First-principles data

Within r²SCAN+rVV10, a t-Hf<sub>0.5</sub>Zr<sub>0.5</sub>O<sub>2</sub> (100) slab in vacuum (P42/nmc, 8 cation layers) (indexed with a = 3.6 Å, b = 3.6 Å, c = 5.2 Å, alternating Hf/Zr layers, coverage of 4 H<sub>2</sub>O per 37 Å² surface cell on each side) (remark: this method missed its lab check; the bare film is only metastable; it may have no barrier to the lower form; only metastable) is found to have a reaction energy per H<sub>2</sub>O taken up by the bare film (negative if exothermic) of -1.393 eV.